SrAl (space group Cmcm), Sn substituting for Al (4-fold site), 1 in 16 / r2SCAN meta-GGA / energy of substitution -0.8 eV
tetragonal Ag<sub>3</sub>Al<sub>5</sub> (space group P-4m2, No. 115), substitutional Pd impurity at the Ag site (next to 4 Ag and 8 Al), 1/12 substitution / mBEEF (remark: doubtful: it includes the strain energy of another functional's geometry) / energy of substitution -1.6 eV
cubic NaBaHfNbO<sub>6</sub> (space group F-43m, No. 216), substitutional W impurity at the Nb site, 1/4 substitution / r2SCAN meta-GGA (remark: doubtful) / energy of substitution 2.9 eV
rhombohedral Ta<sub>2</sub>NbWC<sub>3</sub> (space group R3m, No. 160), substitutional Ti impurity at the Nb site, 1/4 substitution / r2SCAN meta-GGA / energy of substitution -0.9 eV
trigonal VPt<sub>3</sub>S<sub>8</sub> (space group P-3m1, No. 164), substitutional Rh impurity at the Pt site (site 1 of 2), 1/9 substitution / rVV10 / energy of substitution -0.1 eV
tetragonal Sc<sub>4</sub>RuPd<sub>3</sub> (space group P4/mmm, No. 123), substitutional Fe impurity at the Ru site, 1/4 substitution / HSE06 hybrid DFT / energy of substitution 2.5 eV
trigonal ordered PtS<sub>0.2</sub>SeTe<sub>0.8</sub> (space group P3m1, No. 156), substitutional P impurity at the Se site (site 2 of 5), 1/15 substitution / r²SCAN+rVV10 / energy of substitution 0.2 eV
La6Ge3I5 (space group P-1), Te substituting for I (site 2 of 3), 1 in 10 / PET-MAD-S 1.6 (machine-learned potential) / energy of substitution 0.7 eV
cubic CaScZn<sub>4</sub> (space group F-43m, No. 216), substitutional Hg impurity at the Zn site, 1/16 substitution / GGA-PBEsol / energy of substitution -0.1 eV
tetragonal Ti<sub>4</sub>MnCu (space group P4/mmm, No. 123), substitutional Zr impurity at the Ti site (13-fold site), 1/16 substitution / optPBE-vdW (remark: doubtful: it includes the strain energy of another functional's geometry) / energy of substitution 0.5 eV
orthorhombic Ba<sub>2</sub>Au<sub>4</sub>Sn<sub>3</sub>Sb (space group C222, No. 21), substitutional In impurity at the Au site (site 1 of 3), 1/12 substitution / HSE06 hybrid DFT (remark: doubtful) / energy of substitution 0.1 eV
Sc2ZnO4 (space group Fd-3m), Cu substituting for Zn, 1 in 4 / GGA-PBEsol / energy of substitution 2.8 eV
rhombohedral Cd<sub>5</sub>ZnTe<sub>6</sub> (space group R3, No. 146), substitutional Se impurity at the Te site (site 3 of 4), 1/12 substitution / DFT-LDA (remark: doubtful: it includes the strain energy of another functional's geometry) / energy of substitution -0.4 eV
rhombohedral CaZrP<sub>2</sub> (space group R-3m, No. 166), substitutional Ti impurity at the Zr site, 1/7 substitution / HSE06 hybrid DFT (remark: doubtful: it includes the strain energy of another functional's geometry) / energy of substitution 1.0 eV
hexagonal Mg<sub>9</sub>Si<sub>5</sub> (space group P6<sub>3</sub>/m, No. 176), substitutional Co impurity at the Mg site (4-fold site), 1/18 substitution / PET-OMat-S (machine-learned potential) / energy of substitution 0.4 eV
monoclinic Ba<sub>2</sub>P<sub>7</sub>Br (space group P2<sub>1</sub>/m, No. 11), substitutional As impurity at the P site (site 5 of 5), 1/28 substitution / AM05 (remark: doubtful: it includes the strain energy of another functional's geometry) / energy of substitution 0.2 eV